Calculated properties

Calculations on Ba3Lu4O9(11-26) (#146) with r2SCAN yield a γ_surf of 1.17 J/m2.

With r2SCAN, we obtain for the (11-23) surface of Mn3Co3Ga2 (R3m) a γ_surf of 2.19 J/m2.

Calculations on Ca3SnF2(131) (#63) with r2SCAN yield a γ_surf of 0.70 J/m2.

Calculations on Al2Te4O11(101) (#7) with r2SCAN yield a γ_surf of 0.61 J/m2.

Calculations on Sr2TmTaO6(11-3) (#14) with r2SCAN yield a γ_surf of 1.34 J/m2.

With r2SCAN, we obtain for Ba2MgO3(001) (#15) a γ_surf of 0.78 J/m2.

Calculations on RbPrTe4(111) (#125) with r²SCAN+rVV10 yield a γ_surf of 0.47 J/m2.

Calculations on ZnMnSi2O6(120) (#14) with r²SCAN+U yield a γ_surf of 1.05 J/m2.

With r2SCAN, we obtain for Zr5ZnSn3(10-10) (#193) a γ_surf of 1.44 J/m2.

With r²SCAN+rVV10, we obtain for CaNi3(0001) (#166) a γ_surf of 1.43 J/m2.

With r2SCAN, we obtain for the (10-10) surface of Ti6ON (P-31c) a γ_surf of 2.15 J/m2.

With r2SCAN, we obtain for the (001) surface of YAgF4 (P4/mmm) a γ_surf of 0.60 J/m2.

Calculations on the (101) surface of Nb2Sb24O41 (P222) with r2SCAN yield a γ_surf of 0.16 J/m2.

With r²SCAN+rVV10, we obtain for the (101) surface of Hf4AlSi (I422) a γ_surf of 2.37 J/m2.

Calculations on ScAsTe(101) (#62) with r2SCAN yield a γ_surf of 0.52 J/m2.

With r2SCAN, we obtain for Fe13Si2(-111) (#2) a γ_surf of 2.46 J/m2.